DFT results

Within LAK on r2SCAN geometries, an O atom (bonded to 3 In and 1 Ga; 3.11 Å from the defect) at an O vacancy holding one H (charge +1; as H on metal; the missing O was bonded to 2 In and 1 Ga; nearest metals In at 2.0 Å, Ga at 2.0 Å, In at 2.1 Å, Ga at 3.0 Å and In at 3.5 Å) in amorphous InGaZnO4 of low density (5.24 g/cm³) (remark: such values missed their lab check; a learned potential made the glass) is found to have a quadrupole coupling C_Q of ¹⁷O of 3.41 MHz.